| crystal | space group | functional | remark | transverse speed of sound in a polycrystal [km/s] | elastic Debye temperature [K] |
|---|---|---|---|---|---|
| Br4 K2 Sn1 | C2/m, No. 12 | optPBE-vdW | doubtful: it relaxed to a cell whose proportions differ from the given one's by over 8% | 1.428 | 144.9 |